Relaxed structures from a DFT study of interstitial Ti at the 30° Shockley partial in Ge (Fd-3m)

They can include metastable forms and reference structures, such as a clean host or a free molecule. Learned potentials proposed many of the starting structures, and made any amorphous part.

The defect in the dipole's cell (Ge576Ti, net moment 2 μB), relaxed in r2SCAN:
577
Lattice="21.4749 -19.7064 0.976 20.3655 19.7064 -0.8394 0 0 16.0607" pbc="T T T"
Ge 12.517 9.422 -0.339
Ge 28.773 10.251 -0.28
Ge 17.226 6.145 -0.163
Ge 26.493 6.964 -0.195
Ge 26.473 9.413 -0.199
Ge 14.857 10.234 -0.212
Ge 14.889 12.705 -0.186
Ge 21.94 2.861 -0.06
Ge 17.279 3.687 -0.097
Ge 24.242 3.687 -0.088
Ge 24.188 6.141 -0.14
Ge 19.547 6.959 -0.135
Ge 19.529 9.417 -0.145
Ge 21.849 10.234 -0.143
Ge 21.858 12.693 -0.108
Ge 17.23 13.519 -0.114
Ge 24.173 13.514 -0.139
Ge 24.213 15.971 -0.068
Ge 17.32 15.98 -0.013
Ge 19.651 16.812 -0.002
Ge 15.199 0.405 0.07
Ge 22.04 0.406 0.053
Ge 12.935 -0.429 0.153
Ge 12.969 -2.9 0.286
Ge 26.857 -2.86 0.266
Ge 29.333 -6.949 0.423
Ge 31.743 -3.634 0.422
Ge 10.748 -6.302 0.461
Ge 31.679 -6.111 0.541
Ge 10.741 -3.896 0.46
Ge 8.412 -7.024 0.586
Ge 6.148 -2.896 0.707
Ge 6.207 -0.41 0.882
Ge 34.094 -2.845 0.963
Ge 3.952 0.429 0.982
Ge 41.314 -0.422 1.125
Ge 39.036 0.43 1.193
Ge 4.236 2.887 1.204
Ge 6.604 3.688 1.281
Ge 34.298 -0.37 1.368
Ge 6.65 6.155 1.367
Ge 34.564 3.791 1.518
Ge 34.583 6.224 1.552
Ge 8.998 6.94 1.578
Ge 11.355 10.261 1.646
Ge 32.263 3.003 1.721
Ge 13.713 6.136 1.747
Ge 29.958 7.007 1.67
Ge 29.944 9.447 1.695
Ge 9.602 -0.653 1.795
Ge 11.436 2.81 1.753
Ge 13.755 3.671 1.831
Ge 27.709 3.696 1.845
Ge 27.666 6.152 1.797
Ge 16.042 6.958 1.829
Ge 16.034 9.422 1.81
Ge 25.316 10.228 1.819
Ge 25.317 12.677 1.848
Ge 18.457 2.863 1.934
Ge 25.414 2.866 1.918
Ge 20.769 3.682 1.937
Ge 20.713 6.138 1.882
Ge 23.026 6.956 1.869
Ge 23.005 9.41 1.86
Ge 18.362 10.237 1.86
Ge 18.382 12.698 1.896
Ge 20.709 13.518 1.911
Ge 30.108 -0.406 1.984
Ge 25.539 0.411 2.011
Ge 20.772 15.976 1.997
Ge 23.09 16.808 1.968
Ge 16.284 -0.419 2.131
Ge 23.242 -0.418 2.052
Ge 11.75 0.383 2.135
Ge 18.584 0.409 2.086
Ge 18.777 -16.805 2.204
Ge 21.098 -15.98 2.179
Ge 21.055 -3.69 2.202
Ge 16.416 -2.875 2.221
Ge 23.363 -2.872 2.203
Ge 21.143 -13.522 2.251
Ge 16.528 -12.68 2.313
Ge 23.468 -12.706 2.264
Ge 16.525 -10.232 2.335
Ge 23.481 -10.245 2.293
Ge 18.836 -9.416 2.293
Ge 25.81 -9.432 2.338
Ge 18.809 -6.963 2.278
Ge 25.796 -6.969 2.314
Ge 14.171 -6.165 2.347
Ge 21.121 -6.146 2.264
Ge 14.125 -3.711 2.291
Ge 28.104 -3.682 2.288
Ge 30.44 -2.837 2.335
Ge 28.125 -6.146 2.395
Ge 9.584 -3.01 2.435
Ge 32.251 0.645 2.352
Ge 30.496 -10.279 2.507
Ge 11.895 -9.46 2.458
Ge 11.881 -7.022 2.481
Ge 32.853 -6.962 2.58
Ge 7.258 -6.219 2.614
Ge 7.281 -3.78 2.659
Ge 35.203 -6.165 2.787
Ge 7.581 0.375 2.805
Ge 35.321 -3.699 2.923
Ge 37.668 -2.888 2.987
Ge 2.842 -0.425 2.986
Ge 0.561 0.421 3.051
Ge 37.912 -0.426 3.188
Ge 35.657 0.42 3.299
Ge 7.803 2.824 3.27
Ge 35.706 2.902 3.464
Ge 10.178 6.08 3.623
Ge 33.426 7.021 3.577
Ge 10.174 3.583 3.686
Ge 31.099 3.886 3.692
Ge 31.092 6.292 3.692
Ge 12.514 6.934 3.729
Ge 12.521 9.416 3.682
Ge 28.79 10.234 3.735
Ge 28.871 2.887 3.848
Ge 26.506 6.967 3.815
Ge 26.479 9.418 3.814
Ge 14.856 10.239 3.806
Ge 14.882 12.712 3.837
Ge 14.949 2.854 3.883
Ge 17.271 3.679 3.921
Ge 24.25 3.685 3.924
Ge 17.219 6.139 3.853
Ge 24.199 6.14 3.873
Ge 19.541 6.956 3.881
Ge 19.528 9.415 3.869
Ge 21.848 10.235 3.872
Ge 21.865 12.693 3.905
Ge 17.223 13.518 3.91
Ge 24.183 13.516 3.874
Ge 24.237 15.974 3.944
Ge 28.909 0.415 3.962
Ge 21.948 2.863 3.953
Ge 17.303 15.978 4.017
Ge 19.632 16.81 4.025
Ge 19.788 -0.412 4.083
Ge 26.642 -0.415 4.06
Ge 15.073 0.402 4.12
Ge 22.085 0.409 4.057
Ge 22.227 -16.814 4.178
Ge 17.643 -15.971 4.235
Ge 24.566 -15.986 4.198
Ge 17.585 -3.695 4.228
Ge 24.558 -3.695 4.223
Ge 19.884 -2.868 4.196
Ge 12.767 -0.456 4.233
Ge 17.674 -13.515 4.299
Ge 24.622 -13.525 4.275
Ge 19.99 -12.698 4.268
Ge 26.962 -12.714 4.34
Ge 19.993 -10.24 4.296
Ge 22.313 -9.425 4.297
Ge 15.343 -6.97 4.343
Ge 22.29 -6.967 4.279
Ge 24.612 -6.153 4.304
Ge 17.647 -6.148 4.286
Ge 12.97 -2.903 4.309
Ge 26.877 -2.864 4.251
Ge 13.066 -10.257 4.438
Ge 26.986 -10.245 4.361
Ge 15.365 -9.419 4.353
Ge 29.336 -6.949 4.429
Ge 31.693 -3.602 4.433
Ge 29.326 -9.433 4.483
Ge 10.7 -6.173 4.487
Ge 31.675 -6.094 4.534
Ge 10.683 -3.711 4.493
Ge 8.409 -7.024 4.603
Ge 6.194 -2.926 4.714
Ge 6.407 -0.459 4.828
Ge 34.083 -2.855 4.883
Ge 4.106 0.408 4.948
Ge 32.311 0.636 4.921
Ge 41.24 -0.423 5.183
Ge 4.26 2.878 5.209
Ge 34.45 -0.421 5.262
Ge 38.956 0.421 5.259
Ge 6.62 3.679 5.276
Ge 6.659 6.149 5.371
Ge 34.584 3.782 5.49
Ge 32.291 2.987 5.599
Ge 34.591 6.218 5.555
Ge 9.004 6.938 5.588
Ge 29.953 7.015 5.74
Ge 29.944 9.452 5.74
Ge 11.347 10.27 5.655
Ge 11.405 2.791 5.782
Ge 13.703 6.121 5.769
Ge 27.66 6.159 5.819
Ge 16.035 6.949 5.845
Ge 16.031 9.414 5.822
Ge 25.313 10.227 5.832
Ge 30.257 -0.37 5.894
Ge 18.462 2.865 5.946
Ge 25.412 2.868 5.939
Ge 13.738 3.65 5.853
Ge 20.771 3.684 5.949
Ge 27.703 3.706 5.851
Ge 20.716 6.139 5.893
Ge 23.028 6.956 5.879
Ge 23.004 9.409 5.874
Ge 18.362 10.23 5.876
Ge 18.386 12.691 5.909
Ge 25.311 12.675 5.868
Ge 20.713 13.515 5.923
Ge 20.782 15.974 6.004
Ge 23.102 16.809 5.976
Ge 16.322 -0.421 6.097
Ge 23.221 -0.417 6.095
Ge 18.611 0.411 6.068
Ge 25.512 0.413 6.064
Ge 18.76 -16.812 6.226
Ge 21.085 -15.981 6.201
Ge 21.056 -3.691 6.212
Ge 16.419 -2.876 6.227
Ge 23.365 -2.872 6.207
Ge 21.135 -13.523 6.269
Ge 16.531 -12.68 6.32
Ge 23.461 -12.701 6.282
Ge 16.525 -10.231 6.349
Ge 23.48 -10.24 6.308
Ge 18.836 -9.417 6.309
Ge 18.807 -6.963 6.296
Ge 25.803 -6.961 6.327
Ge 21.119 -6.147 6.279
Ge 14.13 -3.714 6.312
Ge 28.095 -3.662 6.296
Ge 11.575 0.357 6.258
Ge 11.895 -9.461 6.449
Ge 25.811 -9.426 6.355
Ge 11.885 -7.025 6.446
Ge 14.177 -6.167 6.356
Ge 28.135 -6.133 6.401
Ge 30.429 -2.805 6.354
Ge 30.494 -10.282 6.52
Ge 32.835 -6.949 6.591
Ge 7.251 -6.226 6.636
Ge 9.552 -3 6.586
Ge 7.26 -3.789 6.71
Ge 35.182 -6.162 6.811
Ge 35.228 -3.692 6.911
Ge 2.907 -0.423 6.942
Ge 7.395 0.413 6.93
Ge 37.592 -2.887 6.994
Ge 0.621 0.419 7.019
Ge 37.752 -0.417 7.247
Ge 9.531 -0.648 7.26
Ge 7.767 2.846 7.304
Ge 35.452 0.452 7.361
Ge 35.658 2.919 7.483
Ge 10.167 6.083 7.642
Ge 33.432 7.014 7.586
Ge 10.156 3.59 7.708
Ge 31.158 3.696 7.692
Ge 31.142 6.16 7.699
Ge 12.506 6.938 7.743
Ge 12.513 9.422 7.693
Ge 26.491 6.971 7.828
Ge 26.472 9.417 7.828
Ge 14.855 10.229 7.817
Ge 28.774 10.25 7.753
Ge 14.882 12.699 7.84
Ge 29.062 0.455 7.913
Ge 14.966 2.853 7.895
Ge 28.864 2.901 7.855
Ge 17.279 3.687 7.934
Ge 24.241 3.688 7.938
Ge 17.226 6.145 7.868
Ge 24.188 6.142 7.889
Ge 19.548 6.959 7.896
Ge 19.53 9.417 7.886
Ge 21.849 10.234 7.888
Ge 21.858 12.692 7.923
Ge 17.222 13.515 7.916
Ge 24.173 13.513 7.892
Ge 26.757 -0.41 8.041
Ge 21.94 2.862 7.969
Ge 17.291 15.977 8.002
Ge 24.216 15.969 7.965
Ge 19.631 16.809 8.022
Ge 19.743 -0.416 8.109
Ge 15.199 0.405 8.102
Ge 22.042 0.407 8.081
Ge 22.239 -16.816 8.185
Ge 24.577 -15.989 8.201
Ge 17.578 -3.693 8.242
Ge 24.546 -3.69 8.231
Ge 19.877 -2.87 8.206
Ge 12.935 -0.429 8.184
Ge 17.617 -15.98 8.253
Ge 17.661 -13.522 8.316
Ge 24.626 -13.528 8.283
Ge 19.979 -12.703 8.285
Ge 26.967 -12.724 8.349
Ge 19.991 -10.244 8.311
Ge 22.311 -9.426 8.312
Ge 22.292 -6.967 8.292
Ge 24.613 -6.15 8.315
Ge 17.637 -6.148 8.303
Ge 12.97 -2.899 8.318
Ge 26.863 -2.864 8.255
Ge 26.985 -10.252 8.373
Ge 15.36 -9.427 8.368
Ge 15.332 -6.977 8.361
Ge 29.323 -6.951 8.444
Ge 13.05 -10.245 8.452
Ge 29.322 -9.435 8.497
Ge 10.748 -6.301 8.493
Ge 10.743 -3.895 8.493
Ge 31.638 -3.592 8.464
Ge 8.413 -7.025 8.618
Ge 31.657 -6.089 8.555
Ge 6.15 -2.896 8.739
Ge 34.014 -2.842 8.905
Ge 6.208 -0.41 8.913
Ge 3.953 0.428 9.013
Ge 41.299 -0.425 9.151
Ge 39.014 0.419 9.211
Ge 4.235 2.886 9.235
Ge 6.604 3.686 9.312
Ge 34.267 -0.401 9.373
Ge 6.647 6.153 9.397
Ge 34.565 3.768 9.536
Ge 34.584 6.208 9.576
Ge 8.996 6.937 9.608
Ge 29.962 7.004 9.706
Ge 29.947 9.445 9.729
Ge 11.342 10.267 9.672
Ge 9.603 -0.653 9.827
Ge 11.436 2.81 9.783
Ge 32.263 2.99 9.752
Ge 13.713 6.136 9.777
Ge 27.662 6.172 9.822
Ge 16.032 9.424 9.841
Ge 25.317 10.227 9.849
Ge 25.413 2.872 9.944
Ge 13.756 3.67 9.861
Ge 27.698 3.725 9.862
Ge 20.714 6.137 9.912
Ge 16.041 6.959 9.859
Ge 23.027 6.956 9.899
Ge 23.005 9.409 9.891
Ge 18.361 10.238 9.89
Ge 18.379 12.7 9.926
Ge 25.318 12.676 9.879
Ge 20.706 13.518 9.94
Ge 30.085 -0.383 10.003
Ge 25.547 0.416 10.03
Ge 18.458 2.863 9.965
Ge 20.77 3.681 9.967
Ge 20.761 15.977 10.021
Ge 23.083 16.808 9.995
Ge 23.247 -0.415 10.078
Ge 18.585 0.409 10.115
Ge 18.768 -16.815 10.229
Ge 21.09 -15.986 10.207
Ge 21.048 -3.691 10.222
Ge 23.353 -2.87 10.213
Ge 16.286 -0.42 10.162
Ge 11.751 0.384 10.165
Ge 21.137 -13.527 10.28
Ge 16.525 -12.686 10.341
Ge 23.463 -12.711 10.294
Ge 23.475 -10.25 10.322
Ge 18.834 -9.42 10.322
Ge 18.808 -6.965 10.307
Ge 25.786 -6.975 10.341
Ge 21.12 -6.147 10.291
Ge 14.127 -3.71 10.322
Ge 28.04 -3.69 10.302
Ge 16.419 -2.875 10.251
Ge 16.523 -10.236 10.364
Ge 25.803 -9.438 10.368
Ge 14.172 -6.164 10.378
Ge 28.112 -6.153 10.419
Ge 30.339 -2.812 10.371
Ge 32.248 0.622 10.367
Ge 30.489 -10.284 10.536
Ge 11.897 -9.459 10.49
Ge 11.882 -7.021 10.513
Ge 9.586 -3.009 10.467
Ge 32.823 -6.951 10.609
Ge 7.259 -6.219 10.645
Ge 7.284 -3.78 10.691
Ge 35.185 -6.195 10.819
Ge 35.268 -3.73 10.845
Ge 7.582 0.375 10.835
Ge 37.629 -2.896 11.004
Ge 2.836 -0.426 11.013
Ge 0.552 0.417 11.076
Ge 37.904 -0.437 11.219
Ge 35.643 0.403 11.29
Ge 7.803 2.824 11.301
Ge 35.701 2.89 11.493
Ge 33.432 7.015 11.602
Ge 10.173 3.584 11.717
Ge 31.111 3.871 11.732
Ge 10.176 6.08 11.653
Ge 31.101 6.281 11.726
Ge 12.516 9.421 11.708
Ge 12.512 6.937 11.757
Ge 26.505 6.969 11.847
Ge 26.48 9.419 11.846
Ge 14.853 10.24 11.837
Ge 28.791 10.235 11.765
Ge 28.889 0.484 11.947
Ge 14.95 2.854 11.914
Ge 28.857 2.937 11.864
Ge 17.219 6.139 11.884
Ge 24.199 6.141 11.903
Ge 19.542 6.956 11.911
Ge 19.528 9.416 11.899
Ge 21.848 10.235 11.902
Ge 14.879 12.714 11.873
Ge 21.864 12.694 11.934
Ge 17.22 13.519 11.941
Ge 24.183 13.515 11.903
Ge 21.949 2.863 11.983
Ge 17.272 3.679 11.951
Ge 24.251 3.686 11.953
Ge 17.281 15.981 12.041
Ge 24.233 15.974 11.971
Ge 19.618 16.81 12.047
Ge 19.791 -0.413 12.112
Ge 26.638 -0.404 12.093
Ge 22.088 0.409 12.084
Ge 22.221 -16.818 12.206
Ge 24.56 -15.99 12.227
Ge 24.514 -3.697 12.242
Ge 19.889 -2.869 12.225
Ge 15.074 0.402 12.15
Ge 17.639 -15.979 12.262
Ge 17.67 -13.521 12.329
Ge 24.616 -13.531 12.304
Ge 19.986 -12.702 12.298
Ge 19.99 -10.244 12.326
Ge 22.309 -9.429 12.327
Ge 22.284 -6.97 12.309
Ge 24.605 -6.156 12.332
Ge 17.648 -6.149 12.316
Ge 17.589 -3.695 12.258
Ge 12.972 -2.903 12.34
Ge 26.814 -2.861 12.252
Ge 12.767 -0.455 12.263
Ge 26.955 -12.722 12.37
Ge 26.976 -10.255 12.39
Ge 15.367 -9.42 12.382
Ge 15.344 -6.971 12.373
Ge 31.632 -3.622 12.367
Ge 13.069 -10.262 12.465
Ge 29.314 -9.447 12.514
Ge 29.316 -6.967 12.452
Ge 10.701 -6.173 12.517
Ge 10.685 -3.71 12.524
Ge 8.409 -7.024 12.634
Ge 31.641 -6.1 12.576
Ge 6.191 -2.925 12.742
Ge 34.182 -2.919 12.88
Ge 6.404 -0.459 12.857
Ge 32.326 0.583 12.942
Ge 4.104 0.408 12.976
Ge 41.238 -0.424 13.212
Ge 4.258 2.877 13.238
Ge 34.548 -0.383 13.341
Ge 38.955 0.423 13.288
Ge 6.618 3.679 13.307
Ge 6.657 6.149 13.401
Ge 34.58 3.765 13.525
Ge 32.288 2.946 13.646
Ge 34.587 6.207 13.584
Ge 9.003 6.938 13.619
Ge 11.347 10.27 13.683
Ge 11.404 2.793 13.814
Ge 13.702 6.124 13.798
Ge 29.955 7.013 13.768
Ge 29.945 9.45 13.769
Ge 30.156 -0.364 13.881
Ge 13.737 3.652 13.883
Ge 27.701 3.708 13.89
Ge 20.716 6.139 13.924
Ge 27.661 6.16 13.854
Ge 16.034 6.95 13.875
Ge 23.028 6.955 13.91
Ge 16.031 9.415 13.853
Ge 23.003 9.409 13.904
Ge 18.362 10.231 13.905
Ge 25.314 10.225 13.865
Ge 18.387 12.693 13.939
Ge 25.311 12.674 13.899
Ge 18.462 2.864 13.977
Ge 25.41 2.87 13.971
Ge 20.773 3.683 13.98
Ge 20.713 13.517 13.951
Ge 20.776 15.976 14.029
Ge 23.098 16.809 14.001
Ge 16.323 -0.421 14.127
Ge 23.218 -0.418 14.126
Ge 18.612 0.41 14.098
Ge 25.508 0.415 14.099
Ge 21.084 -15.982 14.23
Ge 21.053 -3.692 14.248
Ge 23.36 -2.872 14.246
Ge 30.193 -2.828 14.217
Ge 18.759 -16.809 14.255
Ge 21.133 -13.524 14.3
Ge 23.459 -12.706 14.312
Ge 23.474 -10.246 14.339
Ge 18.834 -9.419 14.34
Ge 18.806 -6.965 14.327
Ge 21.118 -6.148 14.312
Ge 14.133 -3.714 14.343
Ge 27.94 -3.709 14.309
Ge 16.423 -2.876 14.258
Ge 11.575 0.358 14.288
Ge 16.528 -12.686 14.351
Ge 16.523 -10.236 14.379
Ge 25.804 -9.437 14.386
Ge 25.786 -6.974 14.36
Ge 14.178 -6.167 14.386
Ge 28.122 -6.17 14.433
Ge 11.897 -9.464 14.476
Ge 11.886 -7.027 14.475
Ti 32.562 -1.941 14.542
Ge 30.494 -10.282 14.55
Ge 32.832 -6.949 14.622
Ge 9.55 -2.999 14.615
Ge 7.25 -6.224 14.665
Ge 7.258 -3.788 14.738
Ge 35.18 -6.16 14.848
Ge 35.29 -3.69 14.985
Ge 37.63 -2.868 15.048
Ge 2.907 -0.423 14.97
Ge 0.623 0.42 15.047
Ge 7.393 0.413 14.96
Ge 9.53 -0.647 15.289
Ge 37.776 -0.4 15.293
Ge 7.766 2.846 15.334
Ge 35.498 0.518 15.439
Ge 35.678 2.969 15.535
Ge 33.432 7.011 15.616
Ge 10.154 3.591 15.74
Ge 31.154 3.691 15.726
Ge 10.168 6.084 15.673
Ge 31.14 6.157 15.726
Ge 12.506 6.939 15.773
Ge 14.965 2.854 15.925
Ge 28.866 2.882 15.888
Ge 29.054 0.432 15.965
Ge 19.742 -0.416 16.14
Ge 26.745 -0.409 16.082
Ge 22.24 -16.814 16.214
Ge 24.577 -15.989 16.231
Ge 19.881 -2.871 16.244
Ge 17.637 -15.959 16.287
Ge 17.67 -13.506 16.348
Ge 24.627 -13.528 16.313
Ge 19.987 -12.694 16.317
Ge 19.995 -10.238 16.343
Ge 22.314 -9.423 16.345
Ge 22.292 -6.965 16.326
Ge 17.637 -6.149 16.334
Ge 17.58 -3.693 16.276
Ge 24.541 -3.691 16.277
Ge 26.967 -12.723 16.38
Ge 26.987 -10.252 16.404
Ge 15.36 -9.429 16.398
Ge 15.332 -6.978 16.391
Ge 24.613 -6.15 16.352
Ge 13.05 -10.248 16.48
Ge 29.325 -9.435 16.528
